First-principles data

compound  space group  case  theory  result
α-aluminium oxide  R-3c, #167  N-Cu pair (N_O–Cuᵢ), charge +2, spin 1, about C1 symmetry, nucleus: Al with 5 O at 1.81 to 2.03 Å, 1 N at 1.95 Å and 1 Cu at 2.26 Å, 2.26 Å from the atom with the most spin  DFT-HSE06  aluminum-27 nuclear quadrupole coupling eQV_zz/h -6.97 MHz; η_EFG 0.04; spin-up minus spin-down electron count in the atom's Voronoi cell -0.005 electrons; s-orbital spin population in the atom's PAW sphere -0.002 electrons; N_p↑ − N_p↓ in the atom's PAW sphere -0.003 electrons
wurtzite AlN  P63mc  Pd on Al's site, charge -1, spin 1, about Cs symmetry, nucleus: Al with 4 N at 1.81 to 1.90 Å, 3.16 Å from the atom with the most spin, mean of 2 alike  r2SCAN on HSE06 geometries  aluminum-27 nuclear quadrupole coupling eQV_zz/h -5.75 MHz; spin-up minus spin-down electron count in the atom's Voronoi cell -0.001 electrons